Simulation summary

FeRh2Al8 (001) (space group Immm), thickness t = 16.0 Å by r²SCAN (remark: not the ground state) -> near-Fermi-level density of states (DOS, window half-width ≈ 0.2 eV) 0.269 states/eV per atom, spin polarization near the Fermi level 28.23 %, maximum local spin moment 1.692 μ_B